First-principles data

anti-ThCr2Si2-type Gd2BiO2, ε_[001] = +0.5%, uniaxial
functional: DFT-HSE06
magnetic moment: 2.80 μB per atom

S2 Te2 Ti1 V1 in P-6m2, no. 187, in the TiMoS2Te2 lattice
functional: optB88-vdW
magnetic moment: 0.17 μB per atom

Al1 Cl6 Cr1 in R-3, no. 148
functional: DFT-r2SCAN
magnetic moment: 0.38 μB per atom

Mg1 O3 V1 in Cmcm, no. 63
functional: AM05
magnetic moment: 0.20 μB per atom

Co4Al3Sn in P4/mmm, on the lattice of Co4Al3Ge
functional: DFT-PBEsol
magnetic moment: 0.12 μB per atom

Cs2KMoBr4F2 in I4/mmm
functional: DFT-PBEsol
magnetic moment: 0.30 μB per atom

MnGa in P213, at 15 GPa
functional: HSEsol
magnetic moment: 1.59 μB per atom

CsCl-type FeV, (001) biaxial strain, ε∥ = -3%, ε⊥ = 0
functional: rSCAN
remark: doubtful
magnetic moment: 0.42 μB per atom
measured: unstrained FeV (CuZn type, Pm-3m): saturation moment per atom 0.49 μB (0 K, ordered state)

Au1 Ti1 Zn1 in P4mm, no. 99
functional: PBEsol+SOC
magnetic moment: 0.10 μB per atom

Fe1 Ni2 S4 in C2/m, no. 12, in the FeNi2Se4 lattice
functional: DFT-r2SCAN
magnetic moment: 0.86 μB per atom

Cu2 Ti3 Zn1 in P4/mmm, no. 123
functional: DFT-r2SCAN
magnetic moment: 0.41 μB per atom

Co1 Si1 Sn1 in F-43m, no. 216, in the CoAlSi lattice
functional: N12
magnetic moment: 0.00 μB per atom